First-principles data

formula  symmetry  system  method  surface energy [J/m²]
orthorhombic cesium rubidium thallium antimonide (CsRbTlSb)  #44  (010)-oriented surface, 6.2 Å thick film  r2SCAN meta-GGA  0.15